DFT results

crystal; space group; case; functional; remark; result; observed
K5AuP2; R-3m; -; HSE06 hybrid DFT; -; computed min. direct gap 2.046 eV; -
HgZn2S3; P3m1; (11-20) surface, 9.7 Å film; r2SCAN meta-GGA; -; computed min. direct gap 1.859 eV; -
KScS2; R-3m; -; HSE06 hybrid DFT; -; computed min. direct gap 3.713 eV; -
BeTlBr3; C2/m; -; HISS+SOC; -; "computed min. direct gap 4.778 eV; directionally averaged hole effective mass (harmonic mean) 1.498 mₑ"; -
RbLi2F3; Immm; (100) surface, 5.8 Å film; HSE06 hybrid DFT; -; computed min. direct gap 7.429 eV; -
KLiS; P4/nmm; (100) surface, 12.8 Å film; HISS; -; computed min. direct gap 3.797 eV; -
AgHg2InS4; Cm; -; HSEsol; -; "computed min. direct gap 0.579 eV; directionally averaged hole effective mass (harmonic mean) 0.280 mₑ"; -
Pb4SnS5; I4/m; (100) surface, 9.3 Å film; HSE06 hybrid DFT; doubtful: the cells may differ in a second way, such as a distortion that only some of them made, so their differences needn't come from the stated change; computed min. direct gap 1.614 eV; -
Y2AuP2O; C2/m; (110) surface, 3.8 Å film; HSE06 hybrid DFT; -; computed min. direct gap 1.527 eV; -
HfSSe; P21/m; sheet, 2 layers; HSEsol; -; computed min. direct gap 1.399 eV; -
ordered In0.5Ga0.5N; -; film, in (100) orientation,, film thickness ca. 8 Å, Miller–Bravais indices {11-20} in the hexagonal parent, Sc substitution at the outermost In positions; HSE06 hybrid DFT; -; computed min. direct gap 2.381 eV; -
BaCaSn; Pnma; (010) surface plane, t_film = 10.5 Å; r2SCAN+SOC; -; computed min. direct gap 0.622 eV; -
Sc2Se3; Fddd; (010) surface plane, t_film = 10.7 Å; DFT (PBEsol); -; computed min. direct gap 0.734 eV; bulk Sc2Se3 (Fddd): band gap = 2.13 eV
CsAsH; C2/m; (010) surface plane, t_film = 11.3 Å; HSE06 hybrid DFT; -; computed min. direct gap 0.898 eV; -
SnZnSSe; P3m1; 2D sheet, layer count 1; rVV10; -; computed min. direct gap 1.910 eV; -
ZnMoO4; P21/c; -; HSE06 hybrid DFT; -; computed min. direct gap 5.968 eV; ZnMoO4 (wolframite, P2/c): band gap = 3.22 eV